When tetragonal ZrFr₄Se₄ [I4̄2m] is calculated with r2SCAN+rVV10 shifted to the HSE06 gap, the refractive index at 589 nm (across c) is 2.16 and the refractive index at 589 nm (along c) is 2.17.
We ran r2SCAN shifted to the HSE06 gap on monoclinic RbAc₂NpO₈ [P2/m] and found that its refractive index at 589 nm (at 19° from a) is 2.13, its refractive index at 589 nm (along b) is 2.14 and its refractive index at 589 nm (at 27° from c) is 2.17.
We ran r2SCAN+U shifted to the HSE06 gap on monoclinic VPrO₃ [P2₁/c] and found that its refractive index at 589 nm (nearly perpendicular to the ab plane) is 2.23, its refractive index at 589 nm (at 9° from a) is 2.35 and its refractive index at 589 nm (along b) is 2.37.
We ran r2SCAN+U+rVV10 shifted to the HSE06 gap on orthorhombic InFeO₂Cl₂ [Pmm2] and found that its refractive index at 589 nm (along a) is 2.11, its refractive index at 589 nm (along b) is 2.04 and its refractive index at 589 nm (along c) is 2.02.
When triclinic Ga₂ZnTeS₃ [P1] is calculated with r2SCAN shifted to the HSE06 gap, the refractive index at 589 nm (at 45° from a) is 2.65, the refractive index at 589 nm (at 54° from b) is 2.66 and the refractive index at 589 nm (at 49° from c) is 2.70.
We ran r2SCAN shifted to the HSE06 gap on monoclinic PuLiO₂ [P2₁/c] and found that its refractive index at 589 nm (nearly perpendicular to the bc plane) is 2.25, its refractive index at 589 nm (along b) is 2.26 and its refractive index at 589 nm (at 6° from c) is 2.38.
We ran r2SCAN shifted to the HSE06 gap on monoclinic NaLuSe₂O₈ [C2/m] and found that its refractive index at 589 nm (at 14° from a) is 1.68, its refractive index at 589 nm (along b) is 1.68 and its refractive index at 589 nm (at 15° from c) is 1.71.
When triclinic W₂CoLi₂O₈ [P1̄] is calculated with r2SCAN+U shifted to the HSE06 gap, the refractive index at 589 nm (at 35° from c) is 2.15, the refractive index at 589 nm (at 36° from a) is 2.21 and the refractive index at 589 nm (at 60° from b) is 2.29.
When tetragonal MoCs₃F₈ [I4̄2m] is calculated with r2SCAN+U shifted to the HSE06 gap, the refractive index at 589 nm (across c) is 1.62 and the refractive index at 589 nm (along c) is 1.64.
When monoclinic Sn₂PuLiSe₄ [P2/m] is calculated with r2SCAN+rVV10 shifted to the HSE06 gap, the refractive index at 589 nm (at 39° from a) is 3.36, the refractive index at 589 nm (along b) is 3.49 and the refractive index at 589 nm (at 21° from c) is 3.65.
We ran r2SCAN+rVV10 shifted to the HSE06 gap on Cu2Mo(NH3)4(CN)8 [Fdd2] and found that its refractive index at 589 nm (along a) is 1.76, its refractive index at 589 nm (along b) is 1.75 and its refractive index at 589 nm (along c) is 1.80.
When monoclinic WSn₂O₅ [P2₁/c] is calculated with r2SCAN+rVV10 shifted to the HSE06 gap, the refractive index at 589 nm (along b) is 2.34, the refractive index at 589 nm (at 12° from a) is 2.48 and the refractive index at 589 nm (at 37° from c) is 2.63.